First-principles data

We ran HSE on AgIn2Ga3S4Se4 in P2 and found that its volume is 25.3 Å³ per atom. We ran r2SCAN-L on SrGeP₂ in I4̄2d and found that its energy of formation is -0.64 eV per atom. We ran r²SCAN on CaSrSi in F4̄3m and found that its density is 2.546 g/cm³, its mean distance to the nearest neighbour is 3.207 Å, its lattice constant a is 7.407 Å and its mean distance from the Sr site to its 4 nearest neighbours is 3.207 Å. We ran MACE-MPA-0 (machine-learned potential) on HfNi₂Ge in P6₃/mmc and found that its lowest optical phonon at the zone centre (negative if imaginary) is 84.96 cm⁻¹. When InGa₃P₃Sb in Pm (+2.25% shear deformation between [010] and [100]) is calculated with MACE-MPA-0 (machine-learned potential), the lowest optical phonon at the zone centre (negative if imaginary) is 49.86 cm⁻¹. We ran GGA-PBEsol on Co₅Ge in P2/m (remark: doubtful: it relaxed to a cell whose proportions differ from the given one's by over 8%) and found that its volume is 10.7 Å³ per atom. We ran HSE on Pt₄Cu in I4/mmm and found that its density of states within about 0.2 eV of the Fermi level is 0.980 states/eV per atom. When Sc₂Ti₃Ir in R3̄m is calculated with DFT-LDA (remark: doubtful: it includes the strain energy of another functional's geometry), the energy of formation is -0.28 eV per atom. When Zr2TiCu in P4/mmm (+1% biaxial strain in the (100) plane) is calculated with TASK, the calculated band gap is 0.00 eV. We ran HSE on Cd₅PbSSe₅ in R3 and found that its energy of formation is -0.68 eV per atom. We ran r²SCAN on TaOsP in P6̄2m and found that its energy of formation is -0.56 eV per atom. When LiAuP₂ in C2/m is calculated with TASK, the mean electron mass is 0.23 electron masses.